Computed values

Compound & Space group & Functional & Result \\
\hline
Sc$_{2}$GaAl$_{3}$N$_{6}$ & #12 & DFT (PBEsol) & mean clamped-ion dielectric constant 7.533 \\
Ti$_{3}$F$_{6}$Br$_{2}$Cl$_{4}$ & #12 & PBE+D3(BJ) & average nearest-neighbor distance for chlorine atoms 2.240 angstrom; average nearest-neighbor distance for bromine atoms 2.396 angstrom \\